Task: estimate the detailed balance with unit sticking on RPBE//rev-vdW-DF2 result for cyclo[CH2CH2CH2CHCH] adsorbed on Al-terminated NiAl(100) (remark: the same calculation in rev-vdW-DF2 missed its lab check on binding energies).
Answer: log10 of the desorption rate constant in s⁻¹ (200 °C) 8.9, log10 of the desorption rate constant in s⁻¹ (300 °C) 10.4 and log10 of the desorption rate constant in s⁻¹ (400 °C) 11.5

Q: What does r²SCAN give for a Ga atom (with a share of the trapped electrons; neighbours O at 1.87, 1.89 and 2.01 Å; nearest metal Zn at 2.66 Å; 1.46 Å from the defect) at an O vacancy with one H 2.3 Å away (charge -1; as H on metal; the missing O was bonded to 1 Ga and 3 Zn; the metals nearest to the vacant site are Ga at 1.5 Å, Zn at 1.7 Å, Zn at 1.7 Å, Zn at 2.6 Å and In at 3.4 Å) in In-Ga-Zn oxide (amorphous, 1:3:6 metal atomic ratio) (remark: not checked against measurements; a learned potential made the glass; metals trap two of the electrons, and in HSE06 such forms are almost never as stable as charge +1; without the cell's charged background, about 0.2 eV higher per unit of positive charge; with the core hole its sign may differ)?
A: The initial-state Ga 1s binding-energy shift (relative to its element's mean in the defect-free film) is 0.05 eV and the initial-state Ga 1s binding-energy shift (relative to the same atom without the defect) is 0.26 eV.

Q: What does rev-vdW-DF2 on r2SCAN+rVV10 geometries give for the reaction Si-O + NH3 → Si-NH2 + H-O of one molecule with one Si-O bond in ZrSiO4 glass (one site selected for a low-lying product, d(Si–O) = 1.68 Å, attacked Si with 4 O neighbors, leaving O with 1 Si and 2 Zr, ∠ at O = 101° and 129° from this bond) (remark: not checked against measurements; a learned potential made the glass; other bonds change too; the search is unsure in glasses with a metal)?
A: The energy of the molecule beside the bond before it reacts (relative to the free gas and the empty glass) is -1.06 eV.

Q: What does RPBE//r2SCAN+rVV10 give for the reaction Br(g) → Br(surface) on initially bare Rh(100), after adsorbing 0.9 Br per nm² (1.15 nm² cell) (remark: r2SCAN+rVV10 missed its lab check)?
A: The mean reaction energy (from zero up to this coverage) is -2.99 eV.

Task: estimate the LAK on r2SCAN geometries result for an O atom (bonded to 3 Ga; 3.05 Å from the defect) at an O vacancy (charge 0; the missing O was bonded to 2 Ga and 1 Zn; nearest metals Ga at 1.6 Å, Zn at 1.7 Å, Ga at 2.8 Å, Zn at 3.0 Å and Ga at 3.2 Å) in amorphous ternary oxide containing gallium and zinc in a mole ratio of 1 to 1 (remark: such values missed their lab check; a learned potential made the glass).
Answer: quadrupole coupling C_Q of ¹⁷O 4.71 MHz

Q: What does ωB97M-V//ωB97X-D3(BJ) give for the ligand-exchange pathway from GaHF2 + SiH4 to GaH2F + SiH3F in the gas phase?
A: The Eckart tunneling factor at the highest transition state (100 °C) is 1.1, the Eckart tunneling factor at the highest transition state (200 °C) is 1, the Eckart tunneling factor at the highest transition state (300 °C) is 1 and the Eckart tunneling factor at the highest transition state (400 °C) is 1.

Q: What does TASK on r2SCAN+rVV10 geometries give for phosphorus-doped 2H-MoS2 (P63/mmc) at a doping level of 5.8×10²⁰ atoms/cm³ (1.56% S-site substitution) (bulk layered structure, periodically repeated neutral impurities, r2SCAN+rVV10 lattice of the pure host, spin-orbit coupling not included) (remark: not checked against measurements)?
A: The Fermi level below the valence band edge (undoped host with as many holes in rigid bands) is 0.335 eV and the density of states at the Fermi level (undoped host with as many holes in rigid bands) is 2.8e+21 per eV per cm³.

Task: estimate the PBEsol result for Hf0.5Zr0.5O2:Y,H (Pbcn, Y cation fraction 3.12%, H anion fraction 1.56%) (unstressed, disorder represented by a single Zr16Hf15YO63H quasirandom cell) (remark: not checked against measurements).
Answer: calculated band gap (counting any defect levels) 4.41 eV

Task: estimate the harmonic transition-state theory on r2SCAN+rVV10//rev-vdW-DF2 result for the reaction Al(CH3)3* → Al(CH3)2* + CH3* on Al-terminated Al3Ta(110) precovered with 7.2 Br per nm² (1.4 nm² cell) (remark: the same calculation in rev-vdW-DF2 missed its lab check on clean surfaces' barriers; the layer has a lower arrangement that the search missed; the surface itself rearranges; counts from the reactant's rearranged layer; may include a further rebuilding of the surface; any barrier to entering the layer is left out).
Answer: log10 of the reaction probability per collision from the gas (300 °C, if the layer doesn't block it) -6.0

Task: estimate the LAK on r2SCAN geometries result for zirconium-doped c-SrTiO3 (Pm-3m) (Zr on 12.5% of Ti sites, 2.1×10²¹ Zr atoms per cm³) (periodic dopants in the neutral charge state, lattice vectors of the r2SCAN-relaxed undoped host, spin-orbit effects omitted) (remark: the same calculation in HSE06 missed its lab check; forms that distort the whole host were lower).
Answer: calculated change in the band gap on doping (between the host-like band edges) 0.110 eV

Q: What does r²SCAN give for a silicon–silicon defect pair (Si_C–Si_C) in 4H-carborundum (4H polytype, charge +2, Cs symmetry, atom: the defect's Si, with 5 Si as neighbours)?
A: The single-atom (Einstein) wavenumber (stiffest axis, with all other atoms held) is 512 cm-1, the single-atom (Einstein) wavenumber (middle axis, with all other atoms held) is 501 cm-1 and the single-atom (Einstein) wavenumber (softest axis, with all other atoms held) is 327 cm-1.

Task: estimate the PBEsol on HSE06 geometries result for silver in an interstitial position in baddeleyite-type hafnium dioxide (charge +2, spin 1/2, about Ci symmetry, nucleus: Hf with 7 O at 2.02 to 2.31 Å, 3.31 Å from the atom with the most spin, mean of 2 alike) (remark: hardly checked against measurements for such a metal; the isotropic part lacks core polarization).
Answer: isotropic ¹⁷⁷Hf hyperfine coupling a -3.63 MHz and axial ¹⁷⁷Hf hyperfine coupling b (A∥ = a + 2b) -0.12 MHz